First-principles data

With HSE06, we obtain for Os2SiGe (No. 4) a theoretical density of 14.27 g/cm³, an average nearest-neighbour interatomic distance of 2.397 Å, a lattice constant a of 4.808 Å, a cell parameter along the b axis of 4.820 Å, a unit-cell parameter c of 4.831 Å and an angle between the a and c axes of the conventional cell of 91.13 deg.